With r2SCAN meta-GGA, we obtain for CuInMgNi [F-43m, #216] a density of states at the Fermi level of 0.36 per eV per atom.
With r2SCAN+rVV10, we obtain for F5O2Zr [Cmmm, #65] an onset of opposite-spin states below the top of the valence band of 0.05 eV and a width of the fully spin-polarized energy window above the CBM of 1.13 eV.
Calculations on BaPoO3 [P21/m] with r2SCAN meta-GGA yield a CBM effective mass of 1.20 m_0.
Calculations on C10H8CdCl2I2N2 [P21/c] with r2SCAN+rVV10 yield a C 2p orbital occupancy per atom of 2.8, a barycentre of the filled part of the C 2p band referenced to the valence band edge E_v of -5.79 eV, an I 5p orbital occupancy per atom of 5.6, a barycentre of the filled part of the I 5p band referenced to the valence band edge E_v of -1.28 eV, a Cl 3p orbital occupancy per atom of 5.1 and a barycentre of the filled part of the Cl 3p band referenced to the valence band edge E_v of -3.78 eV.